Computed values

Crystal  Symmetry  System  Theory  Remark  Result
Pd5Ni7  C2/m  (100) surface, 5.8 Å film  MEAM (force field)  -  E_surf 1.6 J m⁻²
CsRb3Ca2H8  Amm2  -  MACE-MPA-0+D3(BJ) (machine-learned potential)  -  E_f -0.5 eV per atom
Si3C  P-3m1  -  vdW-DF-C09  -  DOS within ~0.4 eV of EF 0.210 states/eV per atom
SiTe  R-3m  nanosheet, 1 monolayer  r2SCAN-L  -  work function 3.8 eV
FeIrB  Fdd2  (100) surface, 8.4 Å film  MACE-MPA-0 (machine-learned potential)  -  E_surf 2.2 J m⁻²
V3Cr2Al2  R-3m  neutral Al-on-Cr antisite defect, vs. pure elements, 28 atoms/cell  rVV10  doubtful: it includes the strain energy of another functional's geometry  energy of formation -0.2 eV
EuCd2Sb2  P-3m1  -  HSE06  doubtful: it includes the strain energy of another functional's geometry  E_f -0.6 eV per atom
TiNb4TaC6  P1  neutral C vacancy (next to 4 Nb and 2 Ta), 36 atoms/cell  LDA  -  DOS within ~0.4 eV of EF 0.341 states/eV per atom